DFT results

## Mg6Pd2In (Immm, orthorhombic)
DFT (r2SCAN) results
reflectance (450 nm): 74 %
reflectance (550 nm): 78 %
reflectance (633 nm): 80 %
reflectance (650 nm): 80 %

## LaRuGa (Pnma, orthorhombic)
DFT (r2SCAN) results
reflectance (450 nm): 59 %
reflectance (550 nm): 58 %
reflectance (633 nm): 60 %
reflectance (650 nm): 60 %

## Ta3VFe2 (P4/mmm, tetragonal)
DFT (r2SCAN) results
reflectance (450 nm): 52 %
reflectance (550 nm): 58 %
reflectance (633 nm): 60 %
reflectance (650 nm): 60 %

## Sr2NiCuSn4 (Amm2, orthorhombic)
DFT (r2SCAN) results
reflectance (450 nm): 48 %
reflectance (550 nm): 45 %
reflectance (633 nm): 44 %
reflectance (650 nm): 45 %

## TlSn2Br6 (C2/m, monoclinic)
r2SCAN+rVV10 results
reflectance (450 nm): 12 %
reflectance (550 nm): 15 %
reflectance (633 nm): 31 %
reflectance (650 nm): 34 %

## Mg3RhAg2In3 (P-62m, hexagonal)
DFT (r2SCAN) results
reflectance (450 nm): 64 %
reflectance (550 nm): 61 %
reflectance (633 nm): 60 %
reflectance (650 nm): 61 %

## RuRhGa2 (Fm-3m, cubic)
DFT (r2SCAN) results
reflectance (450 nm): 53 %
reflectance (550 nm): 43 %
reflectance (633 nm): 40 %
reflectance (650 nm): 40 %

## Y4Ag2AuAl (R-3m, rhombohedral)
DFT (r2SCAN) results
reflectance (450 nm): 41 %
reflectance (550 nm): 44 %
reflectance (633 nm): 46 %
reflectance (650 nm): 47 %